[r2SCAN meta-GGA] TiCrAl6 [P4/mmm], (001) surface, ending in 2 Al over TiAl: electron work function = 4.23 eV
[r²SCAN with HSE06 band edges] Ca3SiO [Imma, no. 74], O antisite on the Si site (OSi) (remark: further charges may be stable): ZPL energy for hole capture by the 0 charge state = 0.33 eV, structural relaxation energy after a defect of charge 0 captures a hole = 0.28 eV, mean phonon energy ħω for hole capture at q = 0 = 37 meV, Huang–Rhys factor S (lower bound, hole capture, q = 0) = 7.6, classical barrier ΔEb for non-radiative hole capture in the 0 charge state = 0.00 eV
[r2SCAN meta-GGA] hexagonal zirconium monophosphide [P6_3/mmc, no. 194], isolated Si solute atom (remark: it replaces P): enthalpy of solution at saturation = 0.53 eV, change in volume on solute incorporation = 2.9 Å³ per solute atom
[r²SCAN+rVV10] Te3SeO8 [P-1, no. 2], neutral O-site vacancy (VO), 2i, frac. coords. 0.32 0.36 0.07, μ_O at the O-rich limit: formation energy without structural relaxation = 2.71 eV, ΔM_tot = 0.0 μB
[r²SCAN+rVV10] Cs3In2Cl9 [R-3c], neutral In vacancy, In-rich: formation energy E_f = 6.77 eV
[r2SCAN meta-GGA] Co2Si3(100) surface [P-4c2, no. 116], Si-terminated, with 2 Co beneath: electron work function = 4.77 eV
[HSE06 hybrid DFT] SrCaF4 [R-3m, no. 166], Li replacing Sr (LiSr) (remark: further charges may be stable): acceptor ionization energy (0/-) = 1.46 eV, (0/-) level's depth below the conduction band minimum = 7.58 eV
[r2SCAN meta-GGA] TiSn7O16 [Immm]: NN Ti–O separation = 1.98 Å, NN Sn–O separation = 2.04 Å
[r²SCAN+rVV10] trigallium heptachloride(100) surface [Pna2_1, no. 33], terminated by a half-occupied layer of Cl, with Cl beneath: surface energy σ = 0.14 J/m²
[HSE06 hybrid DFT] titanium phosphate dihydrogen phosphate [P2_1/c, no. 14]: computed monolayer band gap = 4.62 eV
[HSE06 hybrid DFT] MgHg2CdTe4(110) surface [I-42m, no. 121], MgCdTe2-terminated, with Hg2Te2 beneath, from the bulk band edges: ionization potential = 5.54 eV
[HSE06 hybrid DFT] CsNiF3 [R-3m], (01-12) surface, ending in half a plane of F over Cs, from the bulk band edges: CBM depth below vacuum = 1.14 eV
[r2SCAN meta-GGA] ternary skutterudite Rh2Ge3Se3 [R-3], (11-20) surface, ending in half a plane of Rh4Ge2Se2 over Ge2Se2: azimuthally averaged tensile surface stress = 0.2 N/m
[r²SCAN+rVV10] KCd4As3(10-11) surface [R-3m, no. 166], terminated by a half-occupied layer of K, with Cd beneath: surface energy σ = 0.56 J/m²
[HSE06 hybrid DFT] lithium hexathiohypodiphosphate [P-3m1, no. 164], P-site vacancy (VP), Wyckoff position 2d (1/3, 2/3, 0.82) (remark: further charges may be stable): (+/-) level relative to the valence band maximum = 2.20 eV, (+/-) level's depth below the conduction band minimum = 1.52 eV
[r2SCAN meta-GGA] YbRh [Pm-3m, no. 221]: net magnetic moment μ = 0.29 μB/atom
[HSE06 hybrid DFT] cadmium germanium diphosphide chalcopyrite(110) surface, P-terminated, with CdGe beneath, from the bulk band edges: CBM depth below vacuum = 3.89 eV; vs measured: CdGeP2 (chalcopyrite, I-42d): electron affinity = 3.98 eV
[r²SCAN with HSE06 band edges] MgGa2GeN4 [I-42m], O on N's site, in the growth that favours it most: formation energy at the VBM for charge state +1 = -0.42 eV, formation energy at the VBM for charge state 0 = 2.98 eV, formation energy at the VBM for charge state -1 = 7.18 eV
[r²SCAN+U] tusionite (MnSn(BO3)2), (10-14) face, O-terminated, with O and MnSnB2O2 beneath: outward displacement of the outermost O atoms relative to the slab centre = -0.10 Å
[HSE06 hybrid DFT] Ba5V5O14 [P-3m1], (01-11) surface, ending in Ba over Ba and O, from the bulk band edges: ionization potential = 1.65 eV
[r2SCAN meta-GGA] NiAs-type IrSn [P63/mmc]: formation energy from the elements = -0.25 eV per atom
[HSE06 hybrid DFT] AgSbO(SeO3)2 [Cmcm]: computed monolayer band gap = 3.42 eV
[HSE06 hybrid DFT] hexagonal lanthanum sesquioxide, complex of Ge replacing La and Hf replacing La (GeLa–HfLa): total spin moment for q = +2 = 0 μB
[r²SCAN+rVV10] Ba3NiAu(001) surface [C2/m, no. 12], Au-terminated, with Ba beneath: electron work function = 2.59 eV
[r²SCAN with HSE06 band edges] beta-LiAsSe2, Li-site vacancy (VLi) (remark: further charges may be stable): zero-phonon line for electron capture in charge state 0 = 0.93 eV, Franck–Condon relaxation energy on electron trapping by the 0 charge state = 0.50 eV, ⟨ħω⟩ (e⁻ capture, initial q = 0) = 21 meV, Huang–Rhys factor S (lower bound, electron capture, q = 0) = 24.0, classical barrier height Eb for radiationless electron capture at defect charge 0 = 0.09 eV, Eem (radiative e⁻ capture, initial charge 0) = 0.42 eV
[r2SCAN meta-GGA] C14 HfFe2(10-11) surface [P6_3/mmc, no. 194], HfFe-terminated, with Fe beneath and, on the other side, Hf-terminated, with 2 Fe beneath: mean specific surface energy = 2.68 J/m², average tensile surface stress (τ11 + τ22)/2 = 1.6 N/m
[r²SCAN with HSE06 band edges] yttrium molybdate [P-42_1m, no. 113], Co replacing Mo (CoMo), 4e site (0.21, 0.71, 0.64): zero-phonon line for electron capture in charge state 0 = 2.86 eV, Franck–Condon relaxation energy on electron trapping by the 0 charge state = 1.14 eV, ⟨ħω⟩ (e⁻ capture, initial q = 0) = 70 meV, Huang–Rhys factor S (lower bound, electron capture, q = 0) = 16.3, classical barrier height Eb for radiationless electron capture at defect charge 0 = 0.64 eV, Eem (radiative e⁻ capture, initial charge 0) = 1.72 eV
[r²SCAN+rVV10] Ba2FeSbS5 [Pnma], (010) surface, ending in Ba over S, from the bulk band edges: ionization potential = 3.59 eV
[r²SCAN with HSE06 band edges] zirconium(IV) silicate [I4_1/amd, no. 141], H in an interstitial position (H_i), under the most favorable growth conditions for the defect: ΔHf (EF = E_VBM + Eg/2) = 1.34 eV
[r²SCAN+rVV10 with HSE06 band edges] Al2Se3 [Cc], O on Se's site, site 4a at 0.14 0.42 0.36 (remark: further charges may be stable): (+/0) level relative to the valence band maximum = 0.12 eV, donor ionization energy (+/0) = 2.85 eV, (0/2-) level relative to the valence band maximum = 2.92 eV, (0/2-) level's depth below the conduction band minimum = 0.05 eV
[r2SCAN meta-GGA] Y2Cu2In(110) surface [P4/mbm, no. 127], terminated by a half-occupied layer of In, with Y beneath: surface energy σ = 1.36 J/m²
[RPA+ on r²SCAN's orbitals] strontium dichloride, chlorine vacancy–interstitial pair, fluorite-type: formation energy for non-interacting defects with full formal charges = 2.11 eV